Calculated properties

Calculations on the aqueous cleavage of the Si-N bond of Si(NH2)(OH)2-NH2 (a cluster model of silicon nitride) by F⁻ with NH4⁺ (3 further explicit waters, etchant at 1 mol/L, its parts already together, associative path) with LC-ωPBE-D3(BJ)/SMD//B3LYP-D4 (remark: this method missed its lab check; the change with temperature is unreliable; ωB97M-V's Si-N barriers are far below those from measured etch rates) yield a log10 of the per-bond transition state theory rate in s⁻¹ at 80 °C with 1 M preformed etchant complex of 4.7. Calculations on the aqueous cleavage of the Si-O bond of Si(OH)2-O in the ring Si(OH)2O(SiH2O)2 (a cluster model of strained SiO2) by two HF (3 further explicit waters, etchant at 1 mol/L, its parts already together, associative path) with ωB97M-V/C-PCM//B3LYP-D4 (remark: this method missed its lab check; the change with temperature is unreliable) yield a log10 of the per-bond transition state theory rate in s⁻¹ at 80 °C with 1 M preformed etchant complex of 1.5. Calculations on Si–Si bond cleavage in the silicon cluster model SiH₂F-SiH₃ by HF and H₃O⁺ in aqueous solution (associative reaction path, 1 M etchant as a preformed complex, 3 added explicit waters) with PBE0-D3(BJ)/SMD//B3LYP-D4 (remark: this method missed its lab check; the change with temperature is unreliable) yield a log10 of the per-bond transition state theory rate in s⁻¹ at 80 °C with 1 M preformed etchant complex of -6.3. With ωB97M-V/C-PCM//B3LYP-D4, we obtain for OH⁻-mediated Si–Ge bond scission in the SiGe model cluster SiH₂(GeH₃)-GeH₃ in water (no further explicit waters, etchant at 1 mol/L, associative path) (remark: this method missed its lab check; the change with temperature is unreliable; with so few waters the barrier may be far off; ωB97M-V's barriers for Ge and SiGe are far above those from measured etch rates) a log10(k_Eyring/s⁻¹) per bond at 80 °C with 1 mol/L etchant of 8.6.